Simulation summary

Crystal	Symmetry	System	Method	Surface energy per unit area [J m⁻²]
A-type scandium oxide(0001) surface	-	11.1 Å film	rigid-ion Morse (force field)	0.53
CdSn₂O₃(100) surface	C2/m	9.1 Å film	r2SCAN	0.60